When a Sn atom occupying an Al lattice site (site 1 of 2) in MnGaAl intermetallic [Amm2] (1/12 substitution) is calculated with DFT (PBEsol), the lattice constant a is 4.209 Å, the lattice constant b is 5.251 Å, the lattice constant c is 8.454 Å, the mean distance from the doped site to its 10 nearest neighbours is 2.769 Å and the change in volume per atom is 1.162 %.